We ran r2SCAN+rVV10 with HSE06 band edges on the V_Cl defect in triclinic C11H16Cl3N5Pd (P-1, #2) (on the 2i (0.33, 0.46, 0.28) site) and found that its number of unpaired electrons in the +1 charge state is 0.00, its number of unpaired electrons in the 0 charge state is 1 and its number of unpaired electrons in the -1 charge state is 0.00.
We ran r2SCAN with HSE06 band edges on Na on Ca's site in Ca4P6O19 (P-1) (site 2i at 0.19 0.01 0.63) (remark: further charges may be stable) and found that its number of unpaired electrons in the 0 charge state is 1 and its number of unpaired electrons in the -1 charge state is 0.00.